CrPb₂O₅ (C2/m), under uniaxial strain of +1.6% in the [100] direction by r2SCAN -> computed smallest direct gap 2.196 eV
NbSSe, 2D sheet by PBEsol (remark: doubtful) -> work function 5.88 eV
MoVS₄, 2D sheet, +0.8% in-plane uniaxial strain perpendicular to the shortest lattice vector by SevenNet-l3i5 (machine-learned potential) -> energy relative to the unstrained cell 0.507 meV/atom, uniaxial stress, positive in tension 0.706 N/m
YBiGa2O6 (R3) by PBE -> volume 12.2 Å³/atom